DFT results

formula & method & result \\
\hline
homogeneous gas reaction in which PtH$_{3}$F$_{3}$ and BH$_{3}$ swap ligands to yield PtH$_{4}$F$_{2}$ and BH$_{2}$F & ωB97X-D3(BJ) & B-H distance (reacting bond in the second reactant) 1.20 Å; B-H Mayer bond order (reacting bond in the second reactant) 0.98; Hirshfeld charge on the B in the second reactant 0.18 e \\
homogeneous gas reaction in which BBr$_{3}$ and SiH(CH$_{3}$)$_{3}$ swap ligands to yield BHBr$_{2}$ and SiBr(CH$_{3}$)$_{3}$ & ωB97X-D3(BJ) & B-H distance (new bond in the first product) 1.19 Å; B-H Mayer bond order (new bond in the first product) 0.99; Hirshfeld charge on the B in the first product 0.12 e; Si-Br distance (new bond in the second product) 2.24 Å; Si-Br Mayer bond order (new bond in the second product) 1.06; Hirshfeld charge on the Si in the second product 0.37 e \\